Calculated properties

layer of atomic F on the Pt(111) surface, 10.6 F/nm² by RPBE on rescaled rev-vdW-DF2 geometries (remark: the same calculation in rev-vdW-DF2 missed its lab check on pure metals) -> mean adsorption energy per F atom (F taken from gaseous HF minus ½ H2, negative if exothermic) 1.11 eV
layer of atomic F on the stepped Mo(321) surface, 5.4 F/nm² by r²SCAN+rVV10 on rescaled rev-vdW-DF2 geometries (remark: the same calculation in rev-vdW-DF2 missed its lab check on pure metals) -> mean adsorption energy per F atom (F taken from gaseous HF minus ½ H2, negative if exothermic) -2.16 eV
layer of atomic F on the Ir(111) surface, 10.3 F/nm² by rev-vdW-DF2 (remark: this method missed its lab check on pure metals) -> mean adsorption energy per F atom (F taken from gaseous HF minus ½ H2, negative if exothermic) 0.27 eV
layer of atomic F on the Si-terminated C54-TiSi2(111) surface, axes a < b < c, 4.4 F atoms/nm² by BEEF-vdW on rescaled rev-vdW-DF2 geometries (remark: the same calculation in rev-vdW-DF2 missed its lab check on pure metals; the clean surface is partly reconstructed; metastable, as a structure with another adatom moved lies lower) -> mean adsorption energy per F atom (F taken from gaseous HF minus ½ H2, negative if exothermic) -1.11 eV
layer of atomic F on the Al/Ni-terminated NiAl(110) surface, 10.0 F/nm² by rev-vdW-DF2 (remark: this method missed its lab check on pure metals; metastable, as a structure with a displaced host atom lies lower) -> mean adsorption energy per F atom (F taken from gaseous HF minus ½ H2, negative if exothermic) -1.12 eV
layer of atomic F on the Rh(111) surface, 10.6 F/nm² by RPBE on rescaled rev-vdW-DF2 geometries (remark: the same calculation in rev-vdW-DF2 missed its lab check on pure metals) -> mean adsorption energy per F atom (F taken from gaseous HF minus ½ H2, negative if exothermic) 0.58 eV